amorphous SiBCN with 8% H (modelled as Si28B24N54C8H10), reaction B-C + NH3 → B-NH2 + H-C of one molecule with one B-C bond, at one 1.64 Å bond picked for a low transition state and for a low product, with the attacked B bonded to 1 N and 2 C, and the leaving C to 2 B and 2 Si at angles of 91°, 117° and 121° to the bond; rev-vdW-DF2 on r2SCAN+rVV10 geometries (remark: not checked against measurements; the glass is a bond-switching model; this glass's gap and easiest reactions may be those of defects); energy of the molecule beside the bond before it reacts (relative to the free gas and the empty glass) -1.21 eV
gas-phase dissociative electron attachment e⁻ + SiH3CH2SiH2Me → CH3SiH2CH2SiH2⁻ + H, parent molecule: 1,3-disilabutane; r2SCAN-D4//ωB97X-D3(BJ) (remark: not checked against measurements); thermochemical threshold energy at 0 K 2.43 eV
wurtzite ZnO containing 50 at.% magnesium relative to total cations, (0001) film at -2% biaxial strain, one quasi-random Zn24Mg24O48 cell; DFT (PBEsol) (remark: not checked against measurements); static permittivity perpendicular to c (at fixed strain) 7.09; static permittivity along c (at fixed strain) 7.89
one Cs atom on suspended single-layer h-BN with a 21.8° tilt GB made of 5-7 rings, B-B bonded; RPBE on r2SCAN+rVV10 geometries (remark: not checked against measurements); barrier to pass through the sheet from where it lands (from above) 9.21 eV; barrier to pass through the sheet from where it lands (from below) 9.17 eV
the gas-phase dissociative ionization e⁻ + B(CF3)Cl2 → B(CF3)Cl⁺ + Cl + 2 e⁻; CCSD(T)//ωB97X-D3(BJ) (remark: not checked against measurements); thermochemical threshold energy at 0 K 13.38 eV
splitting of surface-bound SiCl$_4$ into adsorbed SiCl$_3$ and one chlorine adatom on the silicon-terminated (112) face of tetragonal MoSi$_2$ precovered with 7.3 nitrogen atoms per square nanometer, 1.24 nm² cell; harmonic transition-state theory on rev-vdW-DF2 (remark: this method missed its lab check on clean surfaces' barriers; the surface itself rearranges; the layer rearranges into a lower form than its reference; the layer has a lower arrangement that the search missed; may include a further rebuilding of the surface); log10 of the backward rate constant in s⁻¹ (300 °C, per site at unit coverages) -1.9
amorphous indium gallium zinc oxide with an atomic ratio of In:Ga:Zn = 2:2:1, O atom (bonded to 2 In and 1 Ga; 2.97 Å from the defect) at interstitial H (charge -1; as H on metal; nearest metals In at 1.7 Å, Ga at 2.5 Å, Ga at 2.6 Å, Ga at 3.3 Å and Ga at 3.3 Å); LAK on r2SCAN geometries (remark: such values missed their lab check; a learned potential made the glass; the structure isn't a minimum in HSE06; usually not the lowest form at this charge); quadrupole coupling C_Q of ¹⁷O 4.51 MHz
formation of HCOO* and H* from HCOOH* on the Ru(0001) slab with EtCp preadsorbed at a surface density of 1.9 nm⁻², 1.59 nm² cell; harmonic transition-state theory on RPBE//rev-vdW-DF2 (remark: any barrier to entering the layer is left out); log10 of the reaction probability per collision from the gas (300 °C, if the layer doesn't block it) -5.3
amorphous In-Ga-Zn oxide (In:Ga:Zn = 4:2:3), Ga atom (bonded to 5 O at 1.84 to 2.10 Å), defect-free, quenched sample 1; LAK on r2SCAN geometries (remark: such values missed their lab check; a learned potential made the glass; the sign means little, as η is near 1); quadrupole coupling C_Q of ⁷¹Ga 8.5 MHz
Ti(CH$_3$)Cl$_2$ on the γ-TiAl(110) surface terminated by Al; rev-vdW-DF2; net Bader charge on the adsorbate -1.11 e; work function change on adsorption (one adsorbate per 1.37 nm²) 0.11 eV; highest harmonic wavenumber of the adsorbate 3002 cm-1
fluorinated anatase TiO2(001), with 4.7 terminal F per nm², surface F atom (bonded to Ti; level with the surface's top heavy atom; one of 6 alike); r2SCAN+rVV10 (remark: the real surface's full reconstruction is left out); bond length F-Ti 1.74 Å
wurtzite ZnO (space group P63mc), Mo on Zn's site, in the growth that favours it most, with chemical potentials relative to the elements of -0.07 eV for Mo and -0.08 eV for Zn; r2SCAN with HSE06 band edges (remark: an unsure finite-size correction; not checked against measurements); formation energy with Fermi level at valence band top (charge +4) -4.61 eV; formation energy with Fermi level at valence band top (charge +3) -4.13 eV; formation energy with Fermi level in mid gap -0.31 eV